According to DFT-r2SCAN, the Ta interstitial in Pb$_{2}$ZrTiO$_{6}$ [R3m] (remark: the spin is unsure; a lower state may be missing; the guest may have taken a host atom's site; this charge state isn't settled) has a Ta site-projected magnetic moment inside the PAW augmentation sphere, defect charge +4 of 0.00 Bohr magnetons. According to r²SCAN+rVV10, the Ta interstitial in AlSb [F$\bar{4}$3m] (remark: the spin is unsure; a lower state may be missing) has a Ta site-projected magnetic moment inside the PAW augmentation sphere, defect charge 0 of 0.50 Bohr magnetons. According to DFT-r2SCAN, the Ta interstitial in fluorite CaF$_{2}$ (remark: the spin is unsure; a lower state may be missing; this charge state isn't settled) has a Ta site-projected magnetic moment inside the PAW augmentation sphere, defect charge +4 of 0.74 Bohr magnetons, a Ta site-projected magnetic moment inside the PAW augmentation sphere, defect charge +3 of 1.41 Bohr magnetons, a Ta site-projected magnetic moment inside the PAW augmentation sphere, defect charge +2 of 0.68 Bohr magnetons, a Ta site-projected magnetic moment inside the PAW augmentation sphere, defect charge 0 of 1.56 Bohr magnetons and a Ta site-projected magnetic moment inside the PAW augmentation sphere, defect charge -1 of 1.14 Bohr magnetons. According to DFT-r2SCAN, the Ta interstitial in zinc blende AlP (remark: the spin is unsure; a lower state may be missing) has a Ta site-projected magnetic moment inside the PAW augmentation sphere, defect charge +1 of 0.96 Bohr magnetons and a Ta site-projected magnetic moment inside the PAW augmentation sphere, defect charge 0 of 0.48 Bohr magnetons.